With r2SCAN ΔSCF, we obtain for the nearest metal to an H on metal at an O vacancy holding two H (charge 0) in In-Zn-O in the amorphous phase (In:Zn at. ratio 5:1) (remark: not checked against measurements; a learned potential made the glass; some sites aren't minima in HSE06; some sites include a lasting rearrangement of the glass) an avg. ΔBE(In 3d) (12 In sites, vs. mean In BE of the defect-free film) of 0.14 eV, an In 3d CLS (min. of 12 In sites, site BE minus average In BE in the defect-free film) of -0.05 eV, a highest indium 3d binding-energy shift among the 12 sites occupied by indium, with that element's mean in the defect-free film taken as zero of 0.42 eV, a 1σ width of the In 3d core-level shift (CLS) distribution for the 12 sites where that species is In of 0.15 eV, a mean In 3d binding-energy shift of the 6 sites coordinated by 4 O and 1 H, referenced to the mean for In in the defect-free film of 0.20 eV and a mean In 3d binding-energy shift of the 3 sites coordinated by 5 O and 1 H, referenced to the mean for In in the defect-free film of 0.07 eV.